GGA-PBEsol run on ScInSSe (space group R3m, no. 160) finished: lowest optical phonon at the zone centre (negative if imaginary) = 48.38 cm⁻¹
PBE0 run on Cs₂CdCl₂Br₂ (space group I4/mmm, no. 139) finished: calculated smallest direct gap = 4.990 eV, shear modulus (Hill average) = 6.87 GPa, Young's modulus (Hill average) = 17.98 GPa, elastic constant C11 = 30.83 GPa, elastic constant C12 = 9.03 GPa, elastic constant C13 = 8.70 GPa
GGA-PBEsol run on NaLaSe2 (space group P-3m1) finished: hole mass (harmonic mean over directions) = 0.589 m_e, shear modulus (Hill average) = 16.95 GPa, Young's modulus (Hill average) = 43.48 GPa, elastic constant C11 = 71.66 GPa, elastic constant C12 = 27.39 GPa
AM05 run on SrNiAuZn₂ (space group Cmcm, no. 63) finished: density of states within about 0.4 eV of the Fermi level = 0.513 states/eV per atom
r²SCAN run on SrZn₂P₂ (space group I4/mmm, no. 139) finished: volume = 20 Å³ per atom
HSE run on VAu (space group P4/nmm, no. 129) finished: density of states within about 0.2 eV of the Fermi level = 0.485 states/eV per atom, spin polarisation near the Fermi level = 16.51 %, largest spin moment on one atom = 1.040 μB
PET-OMAD-S (machine-learned potential) run on Ti2Ga (space group P63/mmc) finished: bulk modulus = 124 GPa
HSE run on NiBiSe (space group Pmn21) finished: bulk modulus = 91 GPa
r²SCAN run on RhCu₂Ga (space group P4/mmm, no. 123), under uniaxial strain of +3% in the [110] direction finished: lowest optical phonon at the zone centre (negative if imaginary) = 142.4 cm⁻¹
PET-OMAD-S (machine-learned potential) run on CuIn3Sb2Te2 (space group P-4m2), -3% uniaxial strain along [100], other dimensions held finished: lowest optical phonon at the zone centre (negative if imaginary) = 32.51 cm⁻¹
GGA-PBEsol run on Na₂TaBiO₆ (space group Fm3̄m, no. 225) finished: energy of formation = -1.8 eV per atom
MACE-MPA-0 (machine-learned potential) run on Mn₂N (space group P6₃/mmc, no. 194), +3.6% equibiaxial strain in (0001) finished: lowest optical phonon at the zone centre (negative if imaginary) = 100.7 cm⁻¹
r²SCAN run on Na3AlP2 (space group Ibam) finished: energy of formation = -0.7 eV per atom
PET-MAD-S 1.6+D3(BJ) (machine-learned potential) run on ordered Zn₀.₂₅Cd₀.₇₅At₂ (space group P3̄m1, no. 164) finished: volume = 36 Å³ per atom
HSE run on Zr₃NbGa₂N₂ (space group P3m1, no. 156) finished: density of states within about 0.2 eV of the Fermi level = 0.373 states/eV per atom
HSE12s run on NbMnRuIr (space group F4̄3m, no. 216) (remark: without LO-TO splitting) finished: top optical phonon = 254 cm⁻¹
r²SCAN run on MgLaAuGa (space group F4̄3m, no. 216) finished: energy of formation = -0.6 eV per atom
GGA-PBEsol run on Nb₃SnS₈ (space group P3̄m1, no. 164) (remark: doubtful: it includes the strain energy of another functional's geometry) finished: energy of mixing from SnS2 and NbS2 in the P-3m1 structure = 87.30 meV/atom
GGA-PBEsol run on LaInO₃ (space group P6₃/mmc, no. 194), +1.2% equibiaxial strain in (0001) finished: lowest optical phonon at the zone centre (negative if imaginary) = 70.71 cm⁻¹
GGA-PBEsol run on Ga3C (space group R-3m) finished: energy of formation = 0.4 eV per atom
r²SCAN run on Ag₃SbS₂Te₂ (space group C2, no. 5) (remark: doubtful: the gap is so narrow that the bands may be inverted) finished: mean electron mass = 0.09 electron masses
GGA-PBEsol run on anti-ThCr2Si2-type La₂BiO₂, sheared by +2.25% between the [001] and [100] axes finished: density of states within about 0.2 eV of the Fermi level = 0.157 states/eV per atom, energy relative to the unstrained cell = 0.911 meV/atom, shear stress = 0.567 GPa
DFT-LDA run on Sc₂Ni₂Si (space group Immm, no. 71), -2.25% equibiaxial strain in (001) finished: volume = 14 Å³ per atom
SevenNet-l3i5 (machine-learned potential) run on ordered InP₀.₅Sb₀.₅ (space group Cm, no. 8) finished: volume = 31 Å³ per atom